Simulation summary

| Compound | System | Method | Remark | Result |
|---|---|---|---|---|
| SiClCH2CHCH2(ads) → CH2CHCH2(ads) + SiCl(ads) on NiSi2(111) with Si termination | - | optB88-vdW//rev-vdW-DF2 | not checked against measurements | ΔrE for separately adsorbed species 0.43 eV |
| the reaction AlHF2* → AlHF* + F* on Al/Co-terminated CoAl(110) | - | RPBE//rev-vdW-DF2 | this method puts whole depositions too far uphill | ΔrE for separately adsorbed species 0.70 eV |
| OH-terminated amorphous SiO2 (4.1 OH nm⁻²) | reaction [C4H10O3P]* + Mo(CO)6 → [C4H10O3P]Mo(CO)5* + CO at a full inhibitor layer of butylphosphonic acid (bound by BuPO3H2 + OH* → PC4H10O3* + H2O; 3.4 per nm²), supercell area of 1.45 nm² | optB88-vdW//r2SCAN+rVV10 | not checked against measurements; one patch of a glass that a learned potential made; the separated products may be too high; the slab has a lower form | overall energy change of reaction from isolated reactants to isolated products 0.33 eV |
| cyclo[CCCH2CH2CCCH2CH]_ad + O_ad → cyclo[CCCH2CHCCCHCH2]_ad + OH_ad on the (211) surface of Rh | - | r2SCAN+rVV10//rev-vdW-DF2 | not checked against measurements; the slab's lower magnetic state isn't used | ΔrE for separately adsorbed species -0.25 eV |
| the reaction CH3CH2C(C)(O)CHCC* → CH3CH2C(C)O* + CHCC* on Ru(10-15) | - | RPBE//rev-vdW-DF2 | not checked against measurements | ΔrE for separately adsorbed species -0.51 eV |
| ring opening of cyclic C6* to a C6* chain on the Ir(211) surface | chain-C6: a chain of bare carbon atoms, ring-C6: a ring of bare carbon atoms | RPBE//rev-vdW-DF2 | not checked against measurements | ΔrE for separately adsorbed species -1.23 eV |
| w-CoO(0001) with a bridging OH density of 5.7 × 10¹⁴ cm⁻² (Co native oxide model) | reaction OH* + aniline → NHPh* + H2O, supercell area of 1.40 nm² | rev-vdW-DF2//r2SCAN+rVV10 | not checked against measurements; this method nearly closes the oxide's gap | reaction energy before product desorption, relative to the separated reactants -0.74 eV; overall energy change of reaction from isolated reactants to isolated products 0.00 eV; ΔE_des (gaseous product) 0.74 eV |
| dissociation of adsorbed C2H5 into CH3CH* and H* on Si-terminated C54 TiSi2(111) | - | RPBE//rev-vdW-DF2 | not checked against measurements | ΔrE for separately adsorbed species 0.56 eV |
| the reaction cyclo[CH(SiCl2)CHCHCHCH]* → cyclo[CH(SiCl)CHCHCHCH]* + Cl* on Co/Si-terminated CoSi2(110) | - | rev-vdW-DF2 | not checked against measurements | ΔrE for separately adsorbed species 0.20 eV |
| fragmentation of the Si(CH3)2(OC(CH3)(CHC(CH3)(O))) adsorbate into surface-bound Si(CH3)(OC(CH3)(CHC(CH3)(O))) and CH3 species on the molybdenum (110) surface | - | RPBE//rev-vdW-DF2 | not checked against measurements | ΔrE for separately adsorbed species -0.35 eV |
| amorphous Si3N4 surface with 4.3 NH2 nm⁻² and 4.3 NH nm⁻² | reaction N-H* + Ru(EtCp)2 → N-Ru(EtCp)* + EtCpH (Ru(EtCp)2 = bis(ethylcyclopentadienyl)ruthenium) at a full inhibitor layer of methanesulfonic acid (bound by MeSO3H + NH2* → CH3SO3* + NH3; 3.4 per nm²), less one molecule per cell,, supercell area of 1.16 nm² | ωB97M-V//r2SCAN+rVV10 | not checked against measurements; its edge-sharing tetrahedra may be unusually reactive; one patch of a glass that a learned potential made; the slab has a lower form | reaction energy before product desorption, relative to the separated reactants 1.23 eV |
| I atom transfer from adsorbed SiBrI3 to the Si-terminated (112) surface of tetragonal WSi2, leaving SiBrI2* | - | r2SCAN+rVV10//rev-vdW-DF2 | not checked against measurements; an adsorbate has partly split | ΔrE for separately adsorbed species -0.59 eV |
| the reaction CNH2* → NH2* + C* on Al-terminated Al3Ta(110) | - | RPBE//rev-vdW-DF2 | not checked against measurements | ΔrE for separately adsorbed species -0.65 eV |
| (100) germanium with a 2×1 dimer reconstruction and every dimer atom singly H-terminated | etch step (*Ge)2(*GeH)GeH + CF3(g) → (*Ge)2(*GeH)Ge• + CHF3(g) (CF3• taking H), in-plane cell area of 1.28 nm² | HSE06-D3(BJ)//r2SCAN+rVV10 with a ωB97M-V cluster correction | not checked against measurements | relative energy of the separated products (separated reactants = 0) -1.64 eV; relative energy of the adsorbed product state (separated reactants = 0) -1.81 eV; E_des of the gaseous product 0.16 eV |
| decomposition of surface-bound SiH3OC(CH3)(CHC(CH3)(O)) to adsorbed acetylacetonate and adsorbed SiH3 on nickel (111) | acac: acetylacetonate | r2SCAN+rVV10//rev-vdW-DF2 | not checked against measurements; a lower, chelated state may have been missed | ΔrE for separately adsorbed species -2.34 eV |
| elementary step Al(N(CH3)2)3* + TiI4* → Al(N(CH3)2)3I* + TiI3* over Al3Ti(110) with Al termination | - | RPBE//rev-vdW-DF2 | this method puts whole depositions too far uphill | ΔrE for separately adsorbed species 0.46 eV |
| organosilicate glass (SiCOH) with 25% of its bridges as Si-CH2-Si (Si32C16O48H32 model) | reaction Si-O + HF → Si-F + H-O of one molecule with one Si-O bond, at one Si–O–Si linkage of 138°, 1.63 Å breaking bond selected for a low-energy saddle point, target Si bonded to 3 O and 1 C, leaving O to 2 Si | r2SCAN+rVV10 | this method missed its lab check on reaction energies; the glass is a bond-switching model | overall reaction energy from the free gas molecule and guest-free glass to the product (negative if downhill) -0.48 eV |
| SiHOCH(CH2N(CH3)2)(CH3)(ad) → dmap(ad) + SiH(ad) on the Ni/Si termination of NiSi(111) | dmap: 1-dimethylamino-2-propoxide | rev-vdW-DF2 | not checked against measurements; the surface itself rearranges | ΔrE for separately adsorbed species -0.98 eV |
| CCO(a) → C2(a) + O(a) on the W(110) facet | - | RPBE//rev-vdW-DF2 | not checked against measurements | ΔrE for separately adsorbed species -2.12 eV |
| the reaction C2* → 2 C* on Co(0001) | - | optB88-vdW//rev-vdW-DF2 | not checked against measurements | ΔrE for separately adsorbed species 0.31 eV |
| scission of surface-bound Co(CO)2(NO) into surface-bound Co(CO)2 and NO on the Co/Si termination of CoSi(100) | - | rev-vdW-DF2 | this method puts whole depositions too far uphill | ΔrE for separately adsorbed species -0.02 eV |
| Al–F scission in adsorbed Al(CH3CH(CH2)CH3)3F yielding surface-bound Al(CH3CH(CH2)CH3)3 and F fragments on Al-terminated γ-TiAl(110) | - | rev-vdW-DF2 | this method puts whole depositions too far uphill | ΔrE for separately adsorbed species 0.61 eV |
| H loss from adsorbed Mo(NH3)F4 to give Mo(NH2)F4* and H* on β-Mo2N(001) with Mo/N termination | - | RPBE//rev-vdW-DF2 | this method puts whole depositions too far uphill | ΔrE for separately adsorbed species -0.28 eV |
| dimerized Si0.5Ge0.5(100)-(2×1) with all dimer atoms singly capped by chlorine | etch step (*Si)GeCl3 → *SiCl + GeCl2(g) (GeCl2 leaving; once the site has reacted with 2 HCl), at the Ge initially coordinated to three Cl (2.15, 2.16, 2.16 Å) and one Si (2.45 Å), cleavage of its 2.16 and 2.45 Å bonds, 1.22 nm² surface cell | rev-vdW-DF2//r2SCAN+rVV10 | r2SCAN+rVV10 missed its lab check on desorption; includes the strain of a crowded layer; may include the relief of strain in an etched pit; one random arrangement of the alloy | energy of reaction to form the isolated products -0.04 eV; E_des of the gaseous product 0.33 eV |
| the reaction CH3CH2CH2CH* → CH3CH2CH2C* + H* on Si-terminated NbSi2(10-12) | - | r2SCAN+rVV10//rev-vdW-DF2 | not checked against measurements | ΔrE for separately adsorbed species -0.22 eV |
| clean copper (111) surface | reaction [C2H5O]* + RuCp2 → C5H5* + [C2H5O]Ru(C5H5) (RuCp2 = bis(cyclopentadienyl)ruthenium) at a full inhibitor layer of ethanol (bound by EtOH → C2H5O* + ½ H2; 4.7 per nm²), less one molecule per cell,, supercell area of 1.48 nm² | rev-vdW-DF2//r2SCAN+rVV10 | not checked against measurements | overall energy change of reaction from isolated reactants to isolated products 1.97 eV |
| OH-terminated amorphous Al2O3 (7.2 OH nm⁻²) | reaction [C6H6N]* + MoOF4 → F* + [C6H6N]MoOF3 at a full inhibitor layer of aniline (bound by aniline + OH* → C6H6N* + H2O; 4.5 per nm²), supercell area of 1.11 nm² | r2SCAN+rVV10 | not checked against measurements; in the adsorbed product the ligand only bridges to the surface; one patch of a glass that a learned potential made; the slab has a lower form | reaction energy before product desorption, relative to the separated reactants -0.89 eV |
| dissociation of adsorbed Al(N(CH3)2)(Cp) into adsorbed Al(N(CH3)2) and adsorbed Cp on the Al/Rh-terminated RhAl(110) surface | - | r2SCAN+rVV10//rev-vdW-DF2 | this method puts whole depositions too far uphill | ΔrE for separately adsorbed species -0.26 eV |
| H-covered Si(001)-2×1 with unrebonded SB steps | reaction Cl(g) + H* → HCl(g) (abstraction by a radical) at a surface Si atom at a step's edge, 4.73 nm² cell | r2SCAN+rVV10 | not checked against measurements; other bonds change too | reaction energy after desorption of the gaseous product, relative to the separated reactants -1.13 eV; energy change from separated reactants to products still adsorbed on the surface -1.37 eV; desorption energy of the volatile product 0.24 eV |
| Si(100)-(2×1), with one H on each dimer atom | etch step (*Si)SiCl3 + Cl(g) → *Si• + SiCl4(g) (Cl• breaking the last Si-Si back bond; once the site has reacted with 2 HCl), 1.18 nm² cell | HSE06-D3(BJ)//r2SCAN+rVV10 | not checked against measurements; its electronic state is in doubt; without the halogen atom's spin-orbit coupling | reaction energy with products still adsorbed, relative to the separated reactants -2.47 eV |